{"formula": "gas-phase reaction In(OtBu) → In(OH) + Me2C=CH2", "xc": "transition-state theory on ωB97M-V//PBE0-D3(BJ)", "remark": "not checked against measurements", "log10 of the HPL rate constant k∞ in s⁻¹ at 200 °C": -15.0, "log10 of the HPL rate constant k∞ in s⁻¹ at 300 °C": -9.9, "log10 of the HPL rate constant k∞ in s⁻¹ at 400 °C": -6.3}
{"formula": "dissociation of CF3CH2OCF2CHF2 into CHF2CF2OCHCF3 and H in the gas phase", "case": "parent molecule: 1,1,2,2-tetrafluoroethyl 2,2,2-trifluoroethyl ether", "xc": "r2SCAN-D4//ωB97X-D3(BJ)", "remark": "not checked against measurements", "D_0 [eV]": 4.01}
{"formula": "amorphous SiO2 with 1.4 free OH groups per nm²", "case": "one impact of a neutral 35 eV Ar atom, incident along the normal, aimed at a point 0.1 Å from the highest Si atom, on a line that passes 1.28 Å from O at the top and 1.96 Å from H 0.1 Å above the top, slab at 0 K, depths below the host's highest atom, negative above it", "xc": "r2SCAN molecular dynamics", "remark": "one trajectory, not a mean; a learned potential made the glass", "E_kin of the projectile at 1 fs [eV]": 35.01, "E_kin of the projectile at 6 fs [eV]": 34.85, "E_kin of the projectile at 11 fs [eV]": 33.52, "E_kin of the projectile at 16.3 fs [eV]": 27.72, "E_kin of the projectile at 22.5 fs [eV]": 13.71, "E_kin of the projectile at 24 fs [eV]": 9.16}
{"formula": "gaseous IrMeCl", "case": "name: chloro(methyl)iridium", "xc": "ωB97M-V//ωB97X-D3(BJ)", "remark": "a ground state's spin is unsure", "ground-state multiplicity": 2}
{"formula": "monoclinic ZrO2", "sg": "P21/c", "case": "Re on Zr's site, net spin 1 μB at charge +2 and 2 μB at charge +1", "xc": "HSE06 hybrid DFT", "ε(2+/+) − Ev [eV]": 2.01, "Ec − ε(2+/+) [eV]": 3.28}
{"formula": "4H-SiC", "sg": "P63mc", "case": "P_Si center, 4H polytype, charge +1, C3v symmetry, atom: the defect's P, with 4 C as neighbours", "xc": "RPBE at r2SCAN's lattice", "Einstein frequency along the stiffest axis (all other atoms fixed) [cm-1]": 513}
{"formula": "a 4-layer stack of MoSe2 in AbA BaB AbA BaB stacking", "case": "sites lettered from the bottom, anions in capitals", "xc": "optB86b-vdW", "remark": "not checked against measurements", "valence band edge referenced to the upper vacuum level [eV]": -5.216, "conduction band edge with respect to the vacuum level above the slab [eV]": -4.261}
{"formula": "am-In2O3", "case": "O atom (neighbours In at 2.10 Å (which has 5 O), In at 2.20 Å (6 O), In at 2.24 Å (6 O), In at 2.27 Å (5 O)), non-defective cell, melt-quench realization 2, spectrum broadened by 1 eV, photon energies calibrated using the experimental ZnO peak", "xc": "r2SCAN with a full core hole", "remark": "not checked against measurements; a learned potential made the glass", "O K-edge absorption cross section at the 1st of 2 peaks [Mb]": 1.38, "O K-edge XAS intensity at the top of peak 2 of 2 (as a cross section) [Mb]": 0.68}
{"formula": "ion-pair production in the gas phase (e + MoHF → MoH⁺ + F⁻ + e)", "xc": "r2SCAN-D4//ωB97X-D3(BJ)", "remark": "not checked against measurements", "thermodynamic threshold energy at 0 K [eV]": 9.68}
{"formula": "freestanding (112)-oriented tetragonal HfO2 (P42/nmc) thin film with a thickness of 4 cation layers", "case": "pristine surface, indexed using lattice parameters 3.6, 3.6 and 5.2 Å", "xc": "r2SCAN+rVV10", "remark": "this method missed its lab check; the film left that phase as it relaxed, and what it became depends on the search", "Δd_1,2/d_bulk (cation layers counted from the surface, average of both surfaces) [%]": -35.7, "Δd_2,3/d_bulk (cation layers counted from the surface, average of both surfaces) [%]": 42.0}
{"formula": "amorphous In-Zn mixed oxide with a molar In-to-Zn ratio of 1:5", "case": "O atom (bonded to 1 In and 3 Zn; 3.33 Å from the defect) at an O vacancy (charge 0; the missing O was bonded to 4 Zn; nearest metals Zn at 1.4 Å, Zn at 1.7 Å, Zn at 2.1 Å, Zn at 2.5 Å and Zn at 3.6 Å)", "xc": "r2SCAN meta-GGA", "remark": "not checked against measurements; a learned potential made the glass; with the core hole its sign may differ", "initial-state chemical shift of the O 1s binding energy from its mean in the defect-free film [eV]": 0.17, "change in the atom's initial-state O 1s binding energy on introducing the defect [eV]": -0.04}
{"formula": "clean Ir(111) surface", "case": "S atom (bonded to H and C, and to Ir of the surface) of intact adsorbed EtSH, areal coverage of 0.98 per square nanometer", "xc": "RPBE ΔSCF on r2SCAN+rVV10 geometries", "remark": "its lab check passed, but had no case like this", "BE(S 2p3/2) relative to the Fermi edge with single-line experimental calibration [eV]": 163.57}
{"formula": "the gas-phase reaction TiF4 + SiH4 → TiHF3 + SiH3F", "xc": "transition-state theory on ωB97M-V//PBE0-D3(BJ)", "remark": "not checked against measurements", "log10 of the pseudo-first-order rate constant in s⁻¹ at 100 Pa of co-reactant and 200 °C": -8.4, "log10 of the pseudo-first-order rate constant in s⁻¹ at 100 Pa of co-reactant and 300 °C": -6.3, "log10 of the pseudo-first-order rate constant in s⁻¹ at 100 Pa of co-reactant and 400 °C": -4.8}
{"formula": "bare Ru(0001)", "case": "reaction MeSH → CH3S* + H* (MeSH = methanethiol), 1.01 nm² cell, gas at 10 Pa", "xc": "transition-state theory on r2SCAN+rVV10", "remark": "this method missed its lab check on sticking probabilities; with estimated vibrations", "log10(net TOF / s⁻¹) at 150 °C, without competing reactions": 4.6, "log10(net TOF / s⁻¹) at 250 °C, without competing reactions": 4.5, "log10(net TOF / s⁻¹) at 350 °C, without competing reactions": 4.5, "log10(net TOF / s⁻¹) at 450 °C, without competing reactions": 4.5}
{"formula": "aqueous species Cu(C2H4NO2)(OH)⁻", "case": "linear, singlet, ligand bound by 1 amine N; ligand, in any protonation state: glycinate", "xc": "ωB97M-V/SMD//B3LYP-D4 with no outer waters", "net atomic charge of copper from intrinsic atomic orbitals [e]": 0.66, "intrinsic atomic orbital charge on the glycinate ligand [e]": -0.84, "IAO partial charge of the OH ligand [e]": -0.82, "max q_IAO(H) [e]": 0.366}
{"formula": "gaseous MoBr4", "case": "name: molybdenum tetrabromide", "xc": "binary-encounter-Bethe (BEB) theory on Hartree-Fock orbitals with an ωB97M-V threshold", "remark": "not checked against measurements; its ionization threshold is unsure; Hartree-Fock's electronic state may differ from DFT's", "Maxwellian electron-impact ionization rate coefficient at Te = 2 eV [m³/s]": 5.5e-16, "Maxwellian electron-impact ionization rate coefficient at Te = 3 eV [m³/s]": 4.5e-15, "Maxwellian electron-impact ionization rate coefficient at Te = 5 eV [m³/s]": 2.9e-14, "Maxwellian electron-impact ionization rate coefficient at Te = 10 eV [m³/s]": 1.5e-13}
{"formula": "NH-terminated TiN(111) (a full NH monolayer on the sites of the next N layer)", "case": "reaction N-H* + RuO4 → N* and (RuO4·H)*, surface cell area 0.93 nm²", "xc": "r2SCAN+rVV10", "remark": "this method missed its lab check on barriers; a structure isn't fully relaxed; includes a rearrangement of the surface", "transition-state energy relative to the adsorbed state [eV]": 0.47}
{"formula": "cubic AlP", "case": "N_i center, under the most favourable growth conditions for the dopant, Δμ_N = -1.76 eV relative to the elemental phase", "xc": "r2SCAN with HSE06 band edges", "remark": "a lower state may be missing; an unsure finite-size correction; not checked against measurements", "formation energy (charge -3, Fermi level at VBM) [eV]": 10.31}
{"formula": "Al(CH3CH(CH2)CH3)I2 adsorbed on Al-terminated Al3Ta(110)", "xc": "r2SCAN+rVV10//rev-vdW-DF2", "remark": "the same calculation in rev-vdW-DF2 missed its lab check on binding energies", "Gibbs adsorption energy within the harmonic approximation at 200 °C and 10 Pa [eV]": -0.96, "Gibbs adsorption energy within the harmonic approximation at 300 °C and 10 Pa [eV]": -0.67, "Gibbs adsorption energy within the harmonic approximation at 400 °C and 10 Pa [eV]": -0.38}
{"formula": "Mo", "sg": "Im-3m", "case": "F at a vacancy trap site, equilibrium vacancies, 1 bar F2, compound formation excluded", "xc": "PBEsol on rescaled r2SCAN geometries", "remark": "not checked against measurements", "log10 of the equilibrium concentration of dissolved F in atoms per host atom at 100 °C": -19.6, "log10 of the equilibrium concentration of dissolved F in atoms per host atom at 400 °C": -12.2, "log10 of the equilibrium concentration of dissolved F in atoms per host atom at 800 °C": -8.7}
{"formula": "oxygen vacancy in amorphous In–Ga–Zn–O (In:Ga:Zn = 1:2:1)", "case": "171-atom supercell, sample 5", "xc": "DD-PBE0", "remark": "a learned potential made the glass; not checked against measurements; corrected for the glass's own relaxation", "percolation barrier for migration, referenced to the deepest site, charge +2 [eV]": 1.69}
{"formula": "amorphous In-Zn oxide (In:Zn = 2:1)", "case": "In atom (bonded to 6 O at 2.11 to 2.27 Å), defect-free, quenched sample 1", "xc": "LAK on r2SCAN geometries", "remark": "such values missed their lab check, which had only other elements; a learned potential made the glass", "¹¹⁵In NMR quadrupolar coupling parameter C_Q [MHz]": 189}
{"formula": "gas-phase reaction LaCp3 → LaCp2 + Cp", "xc": "a collision-limit estimate on r2SCAN-D4//PBE0-D3(BJ)", "remark": "not checked against measurements", "upper-bound log10 k(p→∞) at 200 °C, with k in s⁻¹": -23.5, "upper-bound log10 k(p→∞) at 300 °C, with k in s⁻¹": -15.8, "upper-bound log10 k(p→∞) at 400 °C, with k in s⁻¹": -10.5}
{"formula": "the reaction TiI4* + Si* → TiI3* + SiI* on Si-terminated C54-TiSi2(111)", "xc": "harmonic transition-state theory on optB88-vdW//rev-vdW-DF2", "remark": "the same calculation in rev-vdW-DF2 missed its lab check on barriers; the surface itself rearranges", "log10 of the forward rate constant in site⁻¹ s⁻¹ at 200 °C and unit coverages": 9.7, "log10 of the forward rate constant in site⁻¹ s⁻¹ at 300 °C and unit coverages": 10.2, "log10 of the forward rate constant in site⁻¹ s⁻¹ at 400 °C and unit coverages": 10.5}
{"formula": "h-BN", "sg": "P63/mmc", "case": "In_B center", "xc": "DD-RSH-CAM", "remark": "this charge state isn't settled", "nearest-neighbour In–N distance, charge state +2 [Å]": 2.04, "off-center displacement of In (charge state +2) [Å]": 1.32}
{"formula": "Lu-doped, O-deficient tetragonal ZrO2 (P42/nmc) with Lu on 6.25% of cation sites and compensating vacancies on 1.56% of O sites", "case": "fully relaxed Zr30Lu2O63 supercell, one special quasi-random structure", "xc": "HSE06 hybrid DFT", "remark": "not checked against measurements", "shortest lattice parameter of the pseudocubic cell [Å]": 5.086, "median of the three pseudocubic lattice parameters [Å]": 5.091, "length of the longest pseudocubic cell edge [Å]": 5.177}
{"formula": "the gas-phase dissociative electron attachment e⁻ + Si(SiMe3)Cl2 → SiCl2 + SiMe3⁻", "xc": "PBE0-D3(BJ)//ωB97X-D3(BJ)", "remark": "not checked against measurements", "thermodynamic threshold energy at 0 K [eV]": 1.23}
{"formula": "m-phase Hf0.5Zr0.5O2 (P21/c) containing lutetium at 12.5% and niobium at 12.5% of all cations", "case": "fully relaxed Hf12Zr12Lu4Nb4O64 supercell, one special quasi-random structure", "xc": "r2SCAN+rVV10", "Nb effective coordination number": 6.4, "mean interatomic distance from Nb to its bonded neighbors [Å]": 2.041, "O effective coordination number": 3.4, "mean interatomic distance from O to its bonded neighbors [Å]": 2.128}
{"formula": "H-covered Si(001)-2×1", "case": "reaction SiH3CH3(g) + H* → SiH2CH3* + H2(g) (exchange with a surface group; the two bonds swap partners) at a surface Si atom, 2.36 nm² cell", "xc": "HSE06-D3(BJ)//r2SCAN+rVV10 with a ωB97M-V cluster correction", "remark": "not checked against measurements", "barrier height ΔE‡ referenced to the adsorbed reactant state [eV]": 2.74, "E(TS) − E(separated reactants) [eV]": 2.43, "ΔE‡_rev (adsorbed products → TS) [eV]": 2.64, "overall ΔE‡ including the desorption step (greatest rise from any state to any that follows it) [eV]": 2.74}
{"formula": "amorphous In-Ga-Zn oxide (In:Ga:Zn = 1:4:1)", "case": "Ga atom (neighbours O at 1.80, 1.82, 1.83 and 1.94 Å; nearest metal Ga at 3.13 Å; 2.49 Å from the defect) at interstitial H (charge +1; as a hydroxyl; nearest metals Ga at 2.5 Å, Zn at 2.5 Å, In at 3.0 Å, Ga at 3.4 Å and In at 3.4 Å)", "xc": "LAK ΔSCF on r2SCAN geometries", "remark": "not checked against measurements; a learned potential made the glass; without the cell's charged background, about 0.2 eV higher per unit of positive charge", "Ga 2p core-level shift (CLS) from the mean Ga binding energy in the pristine film [eV]": -0.11}
{"formula": "amorphous InGaZnO4 of low density (5.53 g/cm³)", "case": "O atom (neighbours Zn at 1.88 Å (which has 4 O), In at 2.06 Å (5 O), In at 2.13 Å (6 O); 3.4 Å from the defect) at an O vacancy (charge +1; the missing O was bonded to 2 In and 1 Ga; nearest metals Ga at 1.3 Å, In at 1.9 Å, In at 2.7 Å, Ga at 3.3 Å and Zn at 3.6 Å)", "xc": "r2SCAN meta-GGA", "remark": "a learned potential made the glass; this form is never the stable one in HSE06", "s-orbital spin population in the atom's PAW sphere [electrons]": 0.004, "α minus β p-electron population in the atom's PAW sphere [electrons]": 0.051}
{"formula": "(110) NiF2 surface", "case": "top Ni atom (originally bonded to 5 F) carrying 1 hfac (the surface has 1 F fewer), 1.20 nm² supercell", "xc": "r2SCAN+rVV10", "Bader atomic charge of Ni [e]": 1.49, "total ligand charge from Bader analysis [e]": -0.73, "outward shift of the Ni atom [Å]": 0.06, "shortest nickel–surface bond length [Å]": 1.98, "number of bonds still linking the Ni atom to the surface": 5}